Simulation summary

r2SCAN meta-GGA gives lithium hexafluoroaurate (P-31c) an average volume per atom of 12.0 Å^3/atom.

r2SCAN+rVV10 predicts that CsGeIO6 (P312) has an average volume per atom of 16.5 Å^3/atom.